DFT results

Ag2Au5Al2 (#12) was studied in r2SCAN meta-GGA, where its real part of the relative permittivity at 633 nm equals -18 and its ε″(633 nm) equals 15.

Within r2SCAN+U, MnGeF6 (#225) is found to have a CBM effective mass of 0.56 mₑ.

LiCuUS3 (Cmcm) was studied in r2SCAN meta-GGA, where its Cu–S nearest-neighbor distance equals 2.27 Å, its U–S nearest-neighbor distance equals 2.71 Å and its Li–S nearest-neighbor distance equals 2.84 Å.

Ba3Ag4 (#12) was studied in r2SCAN meta-GGA, where its Ba 5d projected DOS at the Fermi level (states/eV per Ba atom) equals 0.92 and its Ag 4d projected DOS at the Fermi level (states/eV per Ag atom) equals 0.028.

Within r2SCAN meta-GGA, Cu2SiSe2S (#36) is found to have an electron effective mass m_e* along the c direction of 0.22 mₑ, an electron mass parallel to the a-axis of 0.41 mₑ and an electron mass parallel to the b-axis of 0.46 mₑ.

Gd2W3O12 (#32) was studied in r2SCAN meta-GGA, where its average QTAIM atomic volume of Gd equals 14.8 Å3, its average QTAIM atomic volume of W equals 12.0 Å3 and its average QTAIM atomic volume of O equals 17.8 Å3.

MnPt5Ga (#123) was studied in r2SCAN meta-GGA, where its total DOS at the Fermi energy calculated with SOC equals 0.73 per eV per atom.

CsTlMoBr6 (P-31c) was studied in HSE06 hybrid DFT, where its maximum absolute site-projected moment within Mo spheres equals 2.11 Bohr magnetons and its maximum absolute site-projected moment within Tl spheres equals 0.22 Bohr magnetons.

Within r2SCAN meta-GGA, CuGaSnS4 (#82) is found to have a calculated minimum direct band gap with spin-orbit coupling of 1.27 eV.

Within r2SCAN+rVV10, BaCuAgSb2 (#119) is found to have a volume of 26 Å³/atom.

Re2O4Cl5 (P1) was studied in r2SCAN+rVV10 shifted to the HSE06 gap, where its zero-frequency electronic refractive index equals 2.02, its high-frequency dielectric constant ε_∞ equals 4.07, its refractive index n (λ = 589 nm) equals 2.11, its long-wavelength birefringence equals 0.126, its optical birefringence at 589 nm equals 0.175 and its photon energy hν at the 1 per micron onset of direct absorption equals 2.83 eV.

Within r2SCAN meta-GGA, MnGe13Si17P (#6) is found to have an energy above the convex hull of 53 meV atom⁻¹, an E_coh per atom of 4.24 eV atom⁻¹ and a ρ of 3.70 g/cm^3.